Calculated properties

crystal & space group & case & method & remark & electron affinity [eV] & observed \\
\hline
rhombohedral Al$_{2}$CO & R3m, no. 160 & (11$\bar{2}$0) facet, slab thickness = 6.5 Å & DFT-PBEsol & - & 4.70 & - \\
trigonal In$_{2}$AlPSb$_{2}$ & P3m1, no. 156 & (11$\bar{2}$0) facet, slab thickness = 6.5 Å & DFT-PBEsol & - & 4.62 & - \\
orthorhombic SnGeO$_{4}$ & Cmmm, no. 65 & (100) facet, slab thickness = 6.5 Å & DFT-PBEsol & - & 7.02 & - \\
trigonal Sn$_{2}$Si$_{3}$C$_{4}$Ge & P3m1, no. 156 & (11$\bar{2}$0) facet, slab thickness = 3.4 Å & DFT-PBE & - & 3.80 & - \\
2H β-GaSe & - & 2D slab, N = 3 layers & PBE+D3(BJ) & - & 4.02 & GaSe (phase not stated): electron affinity 3.35 eV \\
InP & - & (110) facet, slab thickness = 4.2 Å & HSE06@PBE & - & 3.39 & electron affinity 4.38 eV (single crystal, (110) face, photoelectric threshold minus gap) \\
trigonal Hg$_{2}$SSe & P3m1, no. 156 & (11$\bar{2}$0) facet, slab thickness = 4.3 Å & HSEsol & - & 4.00 & - \\
trigonal Ga$_{2}$NAs & P3m1, no. 156 & (11$\bar{2}$0) facet, slab thickness = 3.6 Å & DFT-PBEsol & - & 3.29 & - \\
In3GaSe4 & Pm & sheet, 1 layer & r2SCAN+D3(BJ) & doubtful & 4.26 & - \\
orthorhombic Sb$_{2}$Te$_{3}$ & Pnma, no. 62 & 2D slab, N = 2 layers & PBE+D4 & - & 4.06 & - \\
cuprite Cu$_{2}$O & - & (111) facet, slab thickness = 4.9 Å & HSE03 & - & 4.11 & Cu2O (Pn-3m): electron affinity 3.1 eV (approximate value) \\
rutile HfO$_{2}$ & - & (001) facet, slab thickness = 4.8 Å & HSE03 & - & 2.01 & HfO2 (phase not stated): electron affinity 2.7 eV \\